DFT results

With DFT-r2SCAN, we obtain for the (101) surface of barium digermanide (No. 62) (top layer 2 Ge, then Ba) a Δz of surface Ge (positive away from the slab center) of 0.01 Å. With r²SCAN+rVV10, we obtain for the (104̄) surface of KGdGeS₄ (No. 4) (top layer K (out of K₂Gd₂), then S, half a plane of K₂Gd₂, Ge, 3 S, S, 3 S, Ge, KGd₂ (out of K₂Gd₂) and Ge) a Δz of surface K (positive away from the slab center) of -0.19 Å. With DFT-r2SCAN, we obtain for the (010) surface of CaPdIn₂ (No. 63) (top layer Ca, then 2 In) a Δz of surface Ca (positive away from the slab center) of -0.19 Å. With DFT-r2SCAN, we obtain for the (001) surface of FeB-type lanthanum monosilicide (top layer LaSi, then LaSi) a Δz of surface Si (positive away from the slab center) of -0.39 Å and a Δz of surface La (positive away from the slab center) of -0.01 Å. Calculations on the (100) surface of Hf2Ti2C3 (C2/m) (ending in half a plane of C over Hf) with DFT-r2SCAN yield a Δz of surface C (positive away from the slab center) of -0.24 Å. With DFT-r2SCAN, we obtain for the (101̄0) surface of hexagonal potassium hexafluorogermanate (No. 186) (top layer half a plane of K, then F) a Δz of surface K (positive away from the slab center) of -0.34 Å. Calculations on the (101) surface of t-hafnium oxide (top layer O, then O and 2 Hf) with DFT-r2SCAN yield a Δz of surface O (positive away from the slab center) of 0.01 Å. Calculations on the (001) surface of Ba₂TeF₂ (No. 139) (top layer half a plane of Te, then Ba) with r²SCAN+rVV10 yield a Δz of surface Te (positive away from the slab center) of -0.48 Å. With DFT-r2SCAN, we obtain for the (101) surface of Tb₃NiSi₂ (No. 62) (top layer Tb, then Tb and TbSi) a Δz of surface Tb (positive away from the slab center) of -0.10 Å. With DFT-r2SCAN, we obtain for the (213̄0) surface of TmCuSn (No. 194) (top layer half a plane of Tm, then CuSn) a Δz of surface Tm (positive away from the slab center) of -0.36 Å. With DFT-r2SCAN, we obtain for the (101̄1) surface of A-type dysprosium oxide (top layer half a plane of O, then Dy) a Δz of surface O (positive away from the slab center) of -0.54 Å. Calculations on the (110) surface of zincblende boron phosphide (No. 216) (top layer BP, then BP) with DFT-r2SCAN yield a Δz of surface B (positive away from the slab center) of -0.34 Å and a Δz of surface P (positive away from the slab center) of 0.13 Å.